We ran r2SCAN on an interstitial W atom (Wᵢ) in tetragonal magnesium difluoride and found that its minimum W–F interatomic distance in charge state +5 is 1.89 Å, its minimum W–F interatomic distance in charge state +4 is 1.97 Å, its minimum W–F interatomic distance in charge state +3 is 2.02 Å, its minimum W–F interatomic distance in charge state +2 is 2.08 Å, its minimum W–F interatomic distance in charge state +1 is 2.14 Å and its minimum W–F interatomic distance in charge state 0 is 2.13 Å.